When cadmium hexafluorozirconate in R-3 (no spin) is calculated with r2SCAN+rVV10, the calculated minimum vertical gap between the valence and conduction bands is 6.83 eV.
We ran HSE on AlSiSe3 in P-31m and found that its calculated minimum vertical gap between the valence and conduction bands is 2.98 eV.
We ran HSE on KBaAsO4 in Pnma and found that its calculated minimum vertical gap between the valence and conduction bands is 6.02 eV.
We ran r2SCANh on K2Ag4S3 in C2/m and found that its calculated minimum vertical gap between the valence and conduction bands is 0.94 eV, its calculated band gap with SOC is 0.93 eV, its crystallographic density D_x is 4.88 g/cm³ and its E_hull (compound itself excluded from the hull) is -10 meV atom⁻¹.
We ran HSE on HZO in P2_1 and found that its calculated minimum vertical gap between the valence and conduction bands is 5.86 eV.
When BeHgSi2P4 in I-4 is calculated with HSE, the calculated minimum vertical gap between the valence and conduction bands is 2.13 eV, the calculated band gap with SOC is 1.84 eV, the crystallographic density D_x is 4.32 g/cm³ and the E_hull (compound itself excluded from the hull) is 38 meV atom⁻¹.
We ran HSE on Cu3VTe3Se in R3m and found that its calculated minimum vertical gap between the valence and conduction bands is 1.45 eV.
We ran HSE on InNb3O9 in Cc and found that its calculated minimum vertical gap between the valence and conduction bands is 3.73 eV and its calculated band gap with SOC is 3.73 eV.